Calculated properties

formula  symmetry  case  theory  remark  result
Sb4As2Te3S  Cm  -  HSE06+D3(BJ)  doubtful: it includes the strain energy of another functional's geometry  formation energy from the elements -0.07 eV atom⁻¹
Cs2ZnSi  Cmcm  (0 1 0)-oriented surface, film 15.5 angstroms in thickness  r²SCAN  -  computed electronic band gap 0.00 eV
Mo4ReS9Te  Cm  -  r²SCAN+D3(BJ)  -  formation energy from the elements -0.85 eV atom⁻¹
HfZrS6  Pm  -  HSE06+D3(BJ)  doubtful  CBM effective mass 0.71 mₑ
Ta2V3W  R-3m  O_i (q = 0), 24-atom host supercell  r²SCAN+D3(BJ)-ATM  doubtful: the average over energy may be far from the value at the Fermi level itself, and can even change the other way  density of states within about 0.4 eV of the Fermi energy 0.567 states/eV per atom
silicon dichloride  Pnma  -  r²SCAN+D3(BJ)  -  unit-cell parameter a 6.537 Å; b-axis lattice constant 3.958 Å; c lattice constant 12.76 Å
Cu3AgO4  Fmmm  -  r²SCAN  -  formation energy from the elements -0.58 eV atom⁻¹
Ta3MnRu2  P4/mmm  -  MACE-MPA-0 (machine-learned potential)  -  cell volume per atom 15.3 A^3/atom
Y3Cu2Zn4  C2/m  (1 1 0)-oriented surface, film 7.9 angstroms in thickness  HSE03  -  computed electronic band gap 0.00 eV
Pt5InBi  P4/mmm  neutral In vacancy, 28-atom cell, from the pure elements  OFR2  doubtful: it includes the strain energy of another functional's geometry  E_f 2.67 eV
ZrPdSi  Pnma  -  BEEF-vdW  -  computed energy gap between occupied and unoccupied states 0.000 eV
CsAgC2  P42/mmc  H_i (q = 0), pure-element reservoirs, 32-atom supercell  PBEsol  -  E_f 1.02 eV
barium manganese tungstate  I4/mmm  Mo_W, 1 out of 4  HSE06  not the ground state; doubtful: the result may owe much to the strain of another method's geometry  computed largest spacing between adjacent energy levels near the Fermi level 1.214 eV; computed energy gap between occupied and unoccupied states 1.214 eV
Hf2CrN3  Immm  (0 0 1)-oriented surface, film 9.2 angstroms in thickness  r²SCAN  -  avg. NN distance rNN 2.140 Å; film thickness (nucleus to nucleus) 7.763 Å; shortest interatomic distance 2.032 Å
HfSnPt2S8  Cm  -  PBEsol  -  computed largest spacing between adjacent energy levels near the Fermi level 0.809 eV; computed energy gap between occupied and unoccupied states 0.809 eV
Ni4ZnO5  C2/m  -  PBEsol  not the ground state  shortest interatomic distance 2.055 Å
YFe4Sn6  -  (001) film, about 9 Å thick (on the ordered crystal's own axes), with Pb for the outermost Sn  PBEsol  -  net magnetic moment μ 0.59 μ_B/atom
Ca2Pt3PdAl4  P-4m2  V_Pt (q = 0) (5-fold site), 30-atom host supercell  r²SCAN  -  density of states within about 0.4 eV of the Fermi energy 0.461 states/eV per atom
Na2PtSe2  Cmc21  -  PBEsol  -  shear modulus (VRH average) 14.01 GPa; E_VRH 37.13 GPa; Poisson's ratio from the Hill-averaged bulk and shear moduli 0.325; aggregate compressional wave velocity VP 3.012 km/s; polycrystalline transverse sound velocity 1.535 km/s; θD from the mean sound velocity 182.0 K
Cr2As  P4/nmm  (1 0 0)-oriented surface, film 10.5 angstroms in thickness  MS0  doubtful  E_vac − EF 4.20 eV
HfZr2PtTe8  P3m1  neutral Te vacancy (site 3 of 8), 36-atom cell  r²SCAN+D3(BJ)  -  mean outward relaxation of the nearest neighbours around the defect 0.328 Å; largest displacement of a host atom 0.357 Å
CuBiO2  C2/m  (010) surface, 3.6 Å film  AM05  -  VBM depth below vacuum 4.58 eV
Mg2BiN  R-3m  (11-20)-oriented surface, film 4.9 angstroms in thickness  HSE06  -  E_vac − EF 4.00 eV
6H-Ba4Ta2O9  P63/m  -  r²SCAN+D3(BJ)  -  computed largest spacing between adjacent energy levels near the Fermi level 4.595 eV; computed energy gap between occupied and unoccupied states 4.595 eV
Ta2NbW6Al3  Immm  -  r²SCAN  -  formation energy from the elements 0.13 eV atom⁻¹
CsRbK2Cl4  P2/m  V_Cs (q = 0), 32-atom host supercell  r²SCAN  -  net spin magnetisation per cell 1 μB; maximum local spin moment 0.148 μB
B20 nickel monosilicide  -  Pb_Ni, x_Pb = 6.25%  HSE06  -  density of states within about 0.4 eV of the Fermi energy 0.232 states/eV per atom
Ir3Ga2Al  P4/mmm  (1 1 0)-oriented surface, film 8.5 angstroms in thickness  r²SCAN  -  surface energy per unit area 1.53 J/m^2
WPd2Pt6  Immm  -  r²SCAN  -  volumetric mass density 18.98 g cm⁻³; avg. NN distance rNN 2.721 Å; unit-cell parameter a 3.924 Å; b-axis lattice constant 8.315 Å; c lattice constant 8.403 Å; average distance d_avg from Pt to the 12 nearest atoms 2.785 Å
Mg3CdF8  Cmmm  -  HSE06  -  computed largest spacing between adjacent energy levels near the Fermi level 6.954 eV; computed energy gap between occupied and unoccupied states 6.954 eV
Rh5Pt2  I4/mmm  neutral Rh vacancy (site 2 of 3), 35-atom cell  HSE12s  -  density of states within about 0.4 eV of the Fermi energy 0.917 states/eV per atom
Sr3Pd2Cd2  Immm  -  PBEsol  doubtful: it relaxed to a cell whose proportions differ from the given one's by over 8%  density of states within about 0.4 eV of the Fermi energy 0.484 states/eV per atom